DFT results

amorphous In-Ga-Zn oxide (In:Ga:Zn = 3:1:1), O atom (bonded to 2 In and 1 Zn at 1.88 to 2.13 Å), defect-free, quenched sample 8 by r2SCAN (remark: such values missed their lab check; a learned potential made the glass) => oxygen-17 quadrupolar coupling C_Q 4.43 MHz, quadrupolar asymmetry 0.23
amorphous In-Ga-Zn oxide (In:Ga:Zn = 1:1:2), O atom (bonded to 1 In, 1 Ga and 1 Zn; to 1 In, 1 Ga and 2 Zn without the defect; 3.46 Å from the defect) at an O vacancy (charge +2; the missing O was bonded to 1 In and 2 Ga; nearest metals Ga at 1.8 Å, In at 2.4 Å, Ga at 2.7 Å, Ga at 3.2 Å and In at 3.6 Å) by HSE06 on r2SCAN geometries (remark: such values missed their lab check; a learned potential made the glass) => oxygen-17 quadrupolar coupling C_Q 5.64 MHz
amorphous Ga-Zn oxide (Ga:Zn = 1:1), O atom (bonded to 2 Ga and 1 Zn at 1.83 to 2.06 Å), defect-free, quenched sample 6 by HSE06 on r2SCAN geometries (remark: such values missed their lab check; a learned potential made the glass) => oxygen-17 quadrupolar coupling C_Q 5.43 MHz
amorphous In-Zn mixed oxide with a molar In-to-Zn ratio of 5:1, O atom (bonded to 4 In; 3.86 Å from the defect) at interstitial H (charge -1; as a hydroxyl; nearest metals Zn at 2.2 Å, In at 2.4 Å, In at 2.5 Å, In at 2.7 Å and In at 3.1 Å) by LAK on r2SCAN geometries (remark: such values missed their lab check; a learned potential made the glass; the structure isn't a minimum in HSE06; it may ionize in a larger cell; metals trap two of the electrons, and in HSE06 such forms are almost never as stable as charge +1; includes a lasting rearrangement of the glass; the sign means little, as η is near 1) => oxygen-17 quadrupolar coupling C_Q 1.45 MHz
amorphous indium gallium zinc oxide with an atomic ratio of In:Ga:Zn = 3:2:1, O atom (bonded to 2 In and 1 Zn; to 1 In, 1 Ga and 1 Zn without the defect; 2.72 Å from the defect) at an O vacancy holding two H (charge 0; as two H on metals; the missing O was bonded to 2 In and 2 Ga; nearest metals Ga at 1.6 Å, Ga at 1.9 Å, In at 2.9 Å, In at 3.4 Å and In at 3.5 Å) by LAK on r2SCAN geometries (remark: such values missed their lab check; a learned potential made the glass; includes a lasting rearrangement of the glass) => oxygen-17 quadrupolar coupling C_Q -4.36 MHz
amorphous In-Ga oxide (In:Ga = 2:1), O atom (bonded to 2 In and 2 Ga; 3.82 Å from the defect) at interstitial H (charge +1; as a hydroxyl; nearest metals In at 2.5 Å, In at 2.7 Å, Ga at 2.7 Å, In at 2.7 Å and In at 2.9 Å) by LAK on r2SCAN geometries (remark: such values missed their lab check; a learned potential made the glass) => oxygen-17 quadrupolar coupling C_Q -1.86 MHz
amorphous Ga-Zn oxide (Ga:Zn = 5:1), O atom (bonded to 2 Ga and 1 Zn; 3.67 Å from the defect) at an O vacancy (charge +2; the missing O was bonded to 2 Ga and 1 Zn; nearest metals Zn at 2.1 Å, Ga at 2.4 Å, Ga at 2.6 Å, Ga at 2.9 Å and Ga at 3.2 Å) by r2SCAN (remark: such values missed their lab check; a learned potential made the glass) => oxygen-17 quadrupolar coupling C_Q -4.43 MHz, quadrupolar asymmetry 0.78
a-In₂O₃, O atom (bonded to 3 In; 2.69 Å from the defect) at interstitial H (charge -1; as a hydroxyl; nearest metals In at 2.6 Å, In at 2.7 Å, In at 2.9 Å, In at 3.2 Å and In at 3.2 Å) by HSE06 on r2SCAN geometries (remark: such values missed their lab check; a learned potential made the glass; metals trap two of the electrons, and in HSE06 such forms are almost never as stable as charge +1; includes a lasting rearrangement of the glass) => oxygen-17 quadrupolar coupling C_Q 4.08 MHz
amorphous Ga-Zn mixed oxide with a molar Ga-to-Zn ratio of 2:1, O atom (bonded to 2 Ga and 1 Zn at 1.83 to 1.91 Å), defect-free, melt-quenched sample 7 by HSE06 on r2SCAN geometries (remark: such values missed their lab check; a learned potential made the glass) => oxygen-17 quadrupolar coupling C_Q 4.18 MHz
amorphous In-Ga mixed oxide with a molar In-to-Ga ratio of 3:1, O atom (bonded to 3 In and 1 Ga; 3.44 Å from the defect) at an O vacancy (charge +2; the missing O was bonded to 3 In and 1 Ga; nearest metals In at 1.9 Å, In at 2.2 Å, Ga at 2.4 Å, In at 2.6 Å and In at 3.3 Å) by LAK on r2SCAN geometries (remark: such values missed their lab check; a learned potential made the glass) => oxygen-17 quadrupolar coupling C_Q 2.51 MHz
amorphous indium gallium zinc oxide with an atomic ratio of In:Ga:Zn = 5:1:6, O atom (bonded to 1 Ga and 3 Zn; 3.80 Å from the defect) at an O vacancy (charge +2; the missing O was bonded to 2 In and 2 Zn; nearest metals Zn at 2.1 Å, In at 2.2 Å, In at 2.3 Å, Zn at 2.4 Å and Zn at 3.2 Å) by HSE06 on r2SCAN geometries (remark: such values missed their lab check; a learned potential made the glass) => oxygen-17 quadrupolar coupling C_Q -3.49 MHz
amorphous indium gallium zinc oxide with an atomic ratio of In:Ga:Zn = 2:3:1, O atom (bonded to 1 In and 2 Ga; 2.69 Å from the defect) at an O vacancy holding one H (charge +1; as H on metal; the missing O was bonded to 2 Ga and 1 Zn; nearest metals Ga at 1.7 Å, Zn at 2.2 Å, Ga at 2.2 Å, Zn at 2.8 Å and Ga at 3.2 Å) by HSE06 on r2SCAN geometries (remark: such values missed their lab check; a learned potential made the glass; includes a lasting rearrangement of the glass) => oxygen-17 quadrupolar coupling C_Q 5.67 MHz